Within r²SCAN on HSE06 geometries, Ga on Si's site next to In on Si's site in diamond cubic Si in Fd-3m (charge -1, spin 1/2, about C3v symmetry, nucleus: Si with 3 Si at 2.33 to 2.34 Å and 1 In at 2.52 Å, 4.2 Å from the atom with the most spin, mean of 3 alike) is found to have a net spin on the atom (in its Voronoi cell) of 0.031 electrons.
Within r²SCAN+rVV10 on rescaled PBEsol geometries, the step along [010] on the Al-ended (100) surface of RuAl in Pm-3m (unreconstructed, one layer high, from the vicinal (201) surface with terraces 6.0 Å wide, second lowest-energy edge termination in PBEsol at midway chemical potentials, whose least coordinated atom is Al with 8 neighbours, with 0.5 fewer Al atoms per period than the crystal and its terraces would have) (remark: this method missed its lab check) is found to have a step formation energy per period (chemical potentials midway between the pure elements' limits) of 1232 meV, a step formation energy per length (chemical potentials midway between the pure elements' limits) of 413.3 meV/Å, a step formation energy per period (Ru-rich, at pure Ru's chemical potential) of 882 meV and a step formation energy per period (Al-rich, at pure Al's chemical potential) of 1582 meV.
Within harmonic transition-state theory on RPBE//rev-vdW-DF2, the surface reaction Ir(CH3)F5_ads → IrF5_ads + CH3_ads at the Al/Ir-terminated (110) surface of IrAl (remark: only an estimate, as no saddle converged) is found to have a log10 of the forward rate constant in s⁻¹ (200 °C) of -4.6, a log10 of the forward rate constant in s⁻¹ (300 °C) of -1.6, a log10 of the forward rate constant in s⁻¹ (400 °C) of 0.6 and a log10 of the backward rate constant in s⁻¹ (300 °C, per site at unit coverages) of -8.6.
Within r²SCAN-D4/SMD//B3LYP-D4 with no outer waters, the aqueous conversion of [Ti(C5H7O2)(OH)3(H2O)] (distorted octahedral, singlet, ligand bound by 2 carbonyl O) to [TiO(C5H7O2)(OH)(H2O)] (square pyramidal, singlet, ligand bound by 2 carbonyl O) (balanced by liquid water; ligand, in any protonation state: acetylacetonate) (remark: not checked against measurements) is found to have a standard Gibbs energy change at 25 °C of 17.2 kJ/mol.